Simulation summary

In₃RbS₅ in #10 by r2SCAN+rVV10 => E_f -0.97 eV atom⁻¹
rhombohedral chromic sulfide by DFT-r2SCAN => E_f -1.04 eV atom⁻¹ [measured: Cr2S3 (phase not stated): formation enthalpy = -0.954 eV/atom (298 K)]
CsSbZn in #187 by r2SCAN+rVV10 => E_f -0.51 eV atom⁻¹
Na₄O₉P₂Sr₂ in #139 by DFT-r2SCAN => E_f -2.58 eV atom⁻¹
Ag₂RbS₄V in #121 by DFT-r2SCAN => E_f -0.78 eV atom⁻¹
ordered In₀.₇₅Ga₀.₂₅Br in #63 by r2SCAN+rVV10 => E_f -0.69 eV atom⁻¹
BCrF₅ in #13 by r2SCAN+rVV10 => E_f -2.93 eV atom⁻¹
Fe₅Li₃S₈ in #6 by DFT-r2SCAN => E_f -0.79 eV atom⁻¹
AuLiSe in #63 by r2SCAN+rVV10 => E_f -0.64 eV atom⁻¹
Ag2CoO2 in P-3m1 by DFT-r2SCAN => E_f -0.79 eV atom⁻¹
ganomalite (Ca₅MnO₃₃Pb₉Si₉) by DFT-r2SCAN => E_f -2.58 eV atom⁻¹
pyrite-type nickel diarsenide in #205 by DFT-r2SCAN => E_f -0.26 eV atom⁻¹
Cl₃CrRb in #221 by r2SCAN+rVV10 => E_f -1.85 eV atom⁻¹
MgO₂V in #166 by DFT-HSE06 => E_f -2.65 eV atom⁻¹
Lu(OH)2Cl in P21/m by r2SCAN+rVV10 => E_f -2.32 eV atom⁻¹
Br₃Cl₃Ra₂Sn in #14 by HSEsol => E_f -2.03 eV atom⁻¹
B₂IrLaOs in #43 by DFT-PBE => E_f -0.63 eV atom⁻¹
MgPb₅ in #12 by DFT-r2SCAN => E_f 0.00 eV atom⁻¹
Bi₂GaInO₆ in #8 by vdW-DF3-opt2 => E_f -1.56 eV atom⁻¹
SrGeOTeS in P212121 by HSE06+D3 => E_f -1.54 eV atom⁻¹
UMoIr6 in P4/mmm by DFT-r2SCAN => E_f -0.43 eV atom⁻¹
calcium lanthanum sulphide in #122 by DFT-r2SCAN => E_f -2.49 eV atom⁻¹
BaCrS₂ in #63 by DFT-PBE => E_f -1.34 eV atom⁻¹
KNaNi2F6 in Pmc21 by DFT-r2SCAN => E_f -2.59 eV atom⁻¹
MnO₃Sc in #194 by r2SCAN+U => E_f -2.96 eV atom⁻¹
GdI₆Y in #148 by r2SCAN+rVV10 => E_f -1.55 eV atom⁻¹
K₄O₂₀SbV₇ in #7 by r2SCAN+U => E_f -2.36 eV atom⁻¹
Ce₃Co₇P₅ in #119 by DFT-PBE => E_f -0.92 eV atom⁻¹
CaO₅SiSn in #2 by DFT-r2SCAN => E_f -2.75 eV atom⁻¹
SrLaCl3 in Cmmm by DFT-r2SCAN => E_f -2.24 eV atom⁻¹
BNbOs in #51 by DFT-PBE => E_f -0.52 eV atom⁻¹
Be₁₁Ni₂Ti₅ in #166 by DFT-r2SCAN => E_f -0.28 eV atom⁻¹